| crystal | space group | functional | D(E) averaged from about 0.2 eV below to about 0.2 eV above E<sub>F</sub> [states/eV per atom] |
|---|---|---|---|
| Zr<sub>3</sub>ON | R-3 | PBEsol+SOC | 0.496 |